DFT results

[HSE] Sc2SbS (R-3m), Se substituting for S, 1 in 7 (remark: doubtful: it includes the strain energy of another functional's geometry): substitution energy = 0.38 eV
[HSE] ZrTiTa2N4 (Pmm2), Hf substituting for Ti, 1 in 4: substitution energy = -0.07 eV